Task: estimate the r2SCAN result for MgRh<sub>2</sub>P<sub>2</sub> (I4/mmm).
Answer: colour CIELAB (L*) 76, colour CIELAB (a*) -7, colour CIELAB (b*) 5 and colour CIELAB (C*) 9

Task: estimate the r2SCAN result for Na<sub>5</sub>PoO<sub>6</sub> (C2/m).
Answer: computed whole band gap of the insulating spin 2.11 eV

Q: What does r2SCAN give for IrPtZnGa (Pmmm)?
A: The electrons per atom (filled shells, Ir 5d) is 8.3, the band centre from the Fermi level (filled shells, Ir 5d) is -2.86 eV, the electrons per atom (filled shells, Pt 5d) is 9.1, the band centre from the Fermi level (filled shells, Pt 5d) is -3.86 eV, the electrons per atom (filled shells, Zn 3d) is 10 and the band centre from the Fermi level (filled shells, Zn 3d) is -7.55 eV.

Task: estimate the r²SCAN+rVV10 result for CdSb<sub>6</sub>S<sub>8</sub>I<sub>4</sub> (P-1).
Answer: mean Bader basin volume (Cd) 17.2 Å³, mean Bader basin volume (Sb) 22.6 Å³, mean Bader basin volume (S) 27.5 Å³ and mean Bader basin volume (I) 43.4 Å³

Task: estimate the r²SCAN+rVV10 result for Cs<sub>3</sub>U<sub>3</sub>NpS<sub>8</sub> (R-3m).
Answer: mean Bader basin volume (Cs) 37.3 Å³, mean Bader basin volume (U) 21.1 Å³, mean Bader basin volume (Np) 21.0 Å³ and mean Bader basin volume (S) 32.5 Å³

Task: estimate the r2SCAN result for YFe<sub>4</sub>Si (Cmmm).
Answer: formation energy -0.24 eV/atom

Task: estimate the r²SCAN+rVV10 result for (ClF2)(BF4) (P21/c).
Answer: shear modulus 8.4 GPa, Young's modulus 21.4 GPa, Poisson ratio 0.28, density 2.58 g/cm³, hydrostatic bulk modulus 16.1 GPa and universal anisotropy index 1.2

Task: estimate the r2SCAN result for Zr<sub>2</sub>PtZn (Amm2).
Answer: states at the Fermi level 0.82 per eV per atom

Q: What does r2SCAN give for Pt<sub>3</sub>Cu (R-3m)?
A: The states at the Fermi level per eV per atom of its element (Pt 5d) is 1.23 and the states at the Fermi level per eV per atom of its element (Cu 3d) is 0.38.

Q: What does r2SCAN give for Fe<sub>2</sub>Ir<sub>6</sub>Zn (P4<sub>2</sub>/mnm)?
A: The mean Bader basin volume (Fe) is 9.6 Å³, the mean Bader basin volume (Ir) is 15.8 Å³ and the mean Bader basin volume (Zn) is 10.3 Å³.

Q: What does r²SCAN+rVV10 give for Cs3LaBi2Se6 (C2/m)?
A: The nearest neighbours (Bi–Se) is 2.97 Å, the nearest neighbours (La–Se) is 3.03 Å and the nearest neighbours (Cs–Se) is 3.55 Å.

Task: estimate the r²SCAN+rVV10 result for SnTa<sub>2</sub>Te<sub>4</sub> (P2<sub>1</sub>/c).
Answer: states at the Fermi level 0.031 per eV per atom

Task: estimate the r2SCAN result for Na<sub>4</sub>InNp<sub>3</sub>S<sub>8</sub> (R-3m).
Answer: nearest neighbours (In–S) 2.71 Å, nearest neighbours (Np–S) 2.79 Å and nearest neighbours (Na–S) 2.91 Å

Q: What does HSE06 give for GaHfF5 (C2/c)?
A: The computed least direct gap is 5.25 eV, the computed band gap with spin-orbit coupling is 5.20 eV and the computed least direct gap with spin-orbit coupling is 5.23 eV.

Q: What does r2SCAN give for Na3PaPu2S6 (C2/m)?
A: The computed whole band gap of the insulating spin is 3.52 eV.

Q: What does r2SCAN give for Ti<sub>6</sub>Zn<sub>5</sub>Sn (Cmmm)?
A: The computed band gap is 0.00 eV.